Computed values

The (001) surface of Zr4N5 (C2/m) (13.6 Å film) was studied in HSE06, where its calculated band gap Eg equals 0.00 eV.
Within HSE06, the (110) surface of MnFeGa (I4mm) (3.7 Å film) is found to have a calculated band gap Eg of 0.00 eV.